Calculated properties

Within r²SCAN, on the structure from r²SCAN+rVV10, of the electrons alone, Pt₃BrCl₅ [P1] is found to have a r2SCAN refractive index of 2.344 and a r²SCAN-calculated refractive index anisotropy Δn of 0.576.

Tl2Lu3AsSe4 [R-3m] was studied in r²SCAN, on the structure from r²SCAN+rVV10, of the electrons alone, where its r2SCAN refractive index equals 2.933 and its r²SCAN-calculated refractive index anisotropy Δn equals 0.069.

Within r²SCAN, on the structure from r²SCAN+rVV10, of the electrons alone, at long wavelengths, CuB₉N₉I [P6̄] is found to have a r2SCAN refractive index of 2.039 and a r²SCAN-calculated refractive index anisotropy Δn of 0.544.

Tl₂Cu₂TiS₄ [P4₂/mcm] was studied in r²SCAN, on the structure from r²SCAN+rVV10, of the electrons alone, at long wavelengths, where its r2SCAN refractive index equals 2.843 and its r²SCAN-calculated refractive index anisotropy Δn equals 0.073.

Within r²SCAN, on the structure from r²SCAN, of the electrons alone, at long wavelengths, Ca₂Zn₂HfN₄ [R3̄m] is found to have a r2SCAN refractive index of 2.692 and a r²SCAN-calculated refractive index anisotropy Δn of 0.045.

Within r²SCAN, on the structure from r²SCAN, of the electrons alone, RaHfO₃ [Pm3̄m] is found to have a r2SCAN refractive index of 2.098 and a r²SCAN-calculated refractive index anisotropy Δn of 0.000.

AgPbI₃ [R3̄] was studied in r²SCAN, on the structure from r²SCAN+rVV10, of the electrons alone, where its r2SCAN refractive index equals 2.351 and its r²SCAN-calculated refractive index anisotropy Δn equals 0.273.